DFT results

- Ti3Ag2Al intermetallic [P4/mmm, tetragonal]: r²SCAN computed band gap 0.00 eV
- TaIr [Pmma], V substituting for Ir (site 2 of 2), 16.7% V: r2SCAN+SOC electronic density of states near the Fermi level (within about 0.4 eV) 0.686 states/eV per atom
- Pd5Ag4Zn intermetallic [P4/mmm, tetragonal]: r2SCAN+D3(BJ)-ATM (remark: doubtful: it includes the strain energy of another functional's geometry) formation enthalpy -0.19 eV/atom
- Co3PtNi2 intermetallic, (001)-cut slab, about 10 Å thick, with Ru for the outermost Co: r²SCAN (remark: doubtful) electronic density of states near the Fermi level (within about 0.2 eV) 0.820 states/eV per atom
- MgLaPd intermetallic [P-62m, hexagonal], (10-10) surface plane, 13.2 Å film: HSE06 (remark: doubtful: it includes the strain energy of another functional's geometry) surface energy 1.01 J/m^2
- titanium vanadium chloride (TiVCl6) [C2/m, monoclinic], Ni at the vanadium position, 1 in 4: HSE06 computed largest energy gap near the Fermi level 1.384 eV, computed occupied-unoccupied gap 1.384 eV, total magnetization of the cell 1 μ_B, largest local magnetic moment (spin contribution) 2.325 μ_B
- Nb6FeRh intermetallic [Pm-3, cubic], neutral Fe vacancy defect, 32-atom cell: r²SCAN mean radial displacement of the defect's first coordination shell (positive outward) 0.054 Å, largest displacement of a host atom 0.059 Å
- Cu4AgPd2In3Sn2 [Cm, monoclinic]: BEEF-vdW computed band gap 0.00 eV
- SrPdP [P213], (001) surface, 6.4 Å film: r²SCAN computed band gap 0.00 eV
- Ag7In3 intermetallic [C2/m, monoclinic], (100) surface plane, 14.6 Å film: HSE06 (remark: doubtful: it includes the strain energy of another functional's geometry) surface energy 0.77 J/m^2
- beta-Sr2SiO4 [P21/c, monoclinic], Na at the Sr position (8-fold site), 1 in 8: r²SCAN substitution energy 4.95 eV
- LaYRuCu intermetallic [F-43m, cubic], (110) surface plane, 12.2 Å film: HSE06 computed band gap 0.00 eV
- Y4AuAl3 intermetallic [P4/mmm, tetragonal], (110) surface plane, 10.1 Å film: HSE06 computed band gap 0.00 eV
- (010)-oriented InAl4P2As3 surface [Cm, monoclinic], 4.0 Å film: HSE06 computed band gap 2.70 eV
- calcium titanium platinum silicide (Ca2TiPt3Si4) [C222, orthorhombic]: r²SCAN electronic density of states near the Fermi level (within about 0.4 eV) 0.449 states/eV per atom
- NbRh intermetallic [P4/mmm, tetragonal], (101) surface plane, 9.1 Å film: LDA computed band gap 0.00 eV [measured: bulk NbRh (L1_0, P4/mmm): band gap 0 eV (a metal, no gap)]
- InGa3Se3S [Pm, monoclinic], 2D form, 1 layer: LDA average electron effective mass 0.18 m0
- Ba6Au3AsP2 [Immm, orthorhombic]: LDA (remark: doubtful: it includes the strain energy of another functional's geometry) formation energy referenced to the Fm-3m phases of Ba2AuP and Ba2AuAs -0.386 meV/atom
- Zn3S2Te [P3m1, trigonal]: PBEsol Hill-averaged shear modulus GH 29.69 GPa, Hill Young's modulus EH 77.33 GPa, C11 111.3 GPa, C12 43.03 GPa
- AsP [P3m1, trigonal]: rVV10 atomic volume 23.6 Å^3/atom
- Ba3SrCa4Bi4S2 [Amm2, orthorhombic]: PBEsol formation enthalpy -1.33 eV/atom
- In3Ga2AlN3As3 [Cm, monoclinic]: SCAN electronic density of states near the Fermi level (within about 0.4 eV) 0.119 states/eV per atom
- Ba2Ag3Se2S2 [I4/mmm, tetragonal]: r²SCAN bulk modulus 46 GPa
- Ge7Si2C3 [Cm]: r2SCAN+SOC electronic density of states near the Fermi level (within about 0.4 eV) 0.045 states/eV per atom
- lithium magnesium silicide (Li2MgSi) [F-43m, cubic], neutral Li vacancy defect (next to 4 Li and 4 Mg), 64-atom cell: HSE06 largest local magnetic moment (spin contribution) 0.025 μ_B
- SrZrGe2O7 [C2, monoclinic], Cl at the O position (site 3 of 4), 1 in 21: HSE06 computed largest energy gap near the Fermi level 2.966 eV, computed occupied-unoccupied gap 1.794 eV, total magnetization of the cell 1 μ_B, largest local magnetic moment (spin contribution) 0.149 μ_B
- rock-salt PbSe [Fm-3m], N substituting for Se, 1 in 16: HSE06 computed largest energy gap near the Fermi level 0.627 eV, computed occupied-unoccupied gap 0.000 eV [measured: undoped PbSe (rocksalt, Fm-3m): band gap 0.26 eV (direct)]
- Mg2SeI2 [R-3m, rhombohedral], 2D form, 1 layer: r2SCAN+D3(BJ) ionization energy 6.43 eV
- Mg2In3GaO8 [R-3m], Zn substituting for In, 1 in 12: CAM-B3LYP (remark: doubtful) computed largest energy gap near the Fermi level 3.545 eV
- CoAl5 intermetallic [I4/mcm, tetragonal], neutral native Co interstitial, 24-atom cell: HSE06 electronic density of states near the Fermi level (within about 0.4 eV) 0.251 states/eV per atom
- strontium iron gallium oxide (Sr3Fe2GaO9) [P-3m1, trigonal], neutral O vacancy defect (next to 2 Fe), 45-atom cell, from the pure elements: PBEsol ΔEf 1.36 eV
- Sr2CaAg3 intermetallic [P-3m1, trigonal], (10-10) surface plane, 13.9 Å film: PBEsol electronic density of states near the Fermi level (within about 0.2 eV) 0.796 states/eV per atom